DFT results

## SiCl2 adsorbed on the Si-terminated (10-11) surface of hexagonal MoSi2
detailed balance with unit sticking on RPBE//rev-vdW-DF2 results
remark: the same calculation in rev-vdW-DF2 missed its lab check on binding energies; some starts fell apart, so it may be short-lived
log10 of the desorption rate constant in s⁻¹ at 200 °C: 0.8
log10 of the desorption rate constant in s⁻¹ at 300 °C: 3.6
log10 of the desorption rate constant in s⁻¹ at 400 °C: 5.5

## (010)-oriented monoclinic HfO2 between two (001)-oriented TiN electrodes, Hf atom (bonded to 5 O at 2.00 to 2.13 Å and 2 N at 2.19 to 2.62 Å; bonded to the added N; 2.7 Å into the monoclinic HfO2(010) from the electrode's outer plane) at interstitial N (2.1 Å into the monoclinic HfO2(010) from the electrode's outer plane) in a stack
r2SCAN ΔSCF results
remark: atoms' shifts narrowly missed their lab check; one small model of the interface; the stack has a lower, rebuilt form; includes a wider rearrangement of the stack; atoms move off their sites; a final state screened by an electron from the metal, up to 1 eV under the poorly screened one; the oxide's binding energies are probably too high
shift in Hf 4f core-electron binding energy (CEBE) on going from HfF4 gas (vacuum-level zero) to the solid (Fermi-level zero): -8.95 eV

## an N vacancy near the interface of Si2N2O on Si(001), 0.4 Å into the Si from interface 2, at a site bonded to 3 Si
TASK results
remark: one site in one model; the carrier is trapped on other atoms nearby; the same calculation in HSE06 missed its lab check
spacing of the (q/q−1) and (q+1/q) charge transition levels, U_eff = ε(q/q−1) − ε(q+1/q), at q = +1: 2.04 eV

## NiSi2(001)/Pca2_1-ZrO2(001)/NiSi2(001) junction in short circuit with Ni termination of both electrodes, monodomain ferroelectric 8 cation layers thick, NiSi2 (CaF2 structure) constrained to its in-plane lattice, abrupt interfaces, polarization with respect to Fm-3m fluorite
self-consistent HSE06 on r2SCAN+rVV10 geometries results
remark: not checked against measurements; the electrode is strained by up to 5.8%; a hybrid is unreliable in the metal
E_⊥ in the film (normal to the film plane, negative if opposing P): -0.5 MV/cm

## amorphous InGaZnO4 of low density (5.53 g/cm³), Zn atom (bonded to 4 O and 1 H; to 4 O without the defect; 2.14 Å from the defect) at interstitial H (charge -1; as H on metal; nearest metals Ga at 1.7 Å, Zn at 1.8 Å, Zn at 2.1 Å, Zn at 3.3 Å and Ga at 3.7 Å)
HSE06 on r2SCAN geometries results
remark: such values missed their lab check; a learned potential made the glass; usually not the lowest form at this charge; includes a lasting rearrangement of the glass
QCC C_Q for Zn-67: 15.7 MHz

## single-layer MoS2 after substitution of 2 O for each of 8.6 S atoms per nm², reaction S(surface) + 2 H2O(g) → 2 O(surface) + H2S(g) + H2(g), surface unit cell of 1.40 nm²
RPBE//r2SCAN+rVV10 results
remark: not checked against measurements; a rebuilt layer, which a real surface needn't reach
mean energy change of the reaction on going from zero to this coverage: 2.65 eV
mean differential reaction energy over the coverage step from 5.7 per nm² to this coverage: 2.77 eV

## aqueous Al-O scission with H2O2 as the etching species (no O-O cleavage, Al(OH)F(H2O)-OAl(OH)2(H2O) cluster for Al2O3), 3 additional explicit water molecules, 1 M etchant, pathway in which the metal first binds the incoming group
LC-ωPBE-D3(BJ)/SMD//B3LYP-D4 results
remark: this method missed its lab check; includes the metal's uptake of water; the metal may hold too few waters; forms with a further bridge, which can be much lower, were left out
G_rel of the reactant complex (RC) at 25 °C, with the infinitely separated reactants set to zero: -3.3 kJ mol⁻¹
ΔG of TS1 for Al-O bond formation at 25 °C with respect to the separate reactants: 6.8 kJ mol⁻¹
ΔG for forming the first intermediate, with the bond unbroken and a new non-water ligand on the metal, from the separate reactants at 25 °C: -10.0 kJ mol⁻¹
G_rel of the 2nd TS (3 H transfers, T = 25 °C, zero at isolated reactants): 10.3 kJ mol⁻¹
relative free energy of the bond-intact second intermediate bearing a new non-aqua ligand on the metal (25 °C, sum of isolated reactants set to zero): -14.4 kJ mol⁻¹
free energy of the third transition state (Al-O bond breaking) with respect to the isolated reactants at 25 °C: 27.5 kJ mol⁻¹

## bare tungsten(110), dicarbonyl(cyclopentadienyl)(ethyl)ruthenium adsorbed, 1.13 nm² surface unit cell
r2SCAN+rVV10 results
closest approach of the molecule's C to any surface W atom: 2.05 Å
closest approach of the molecule's O to any surface W atom: 2.15 Å
closest approach of the molecule's Ru to any surface W atom: 2.82 Å
maximum C-O bond strain in the molecule on adsorption: 18 %
total Bader charge of the adsorbed molecule: -2.31 e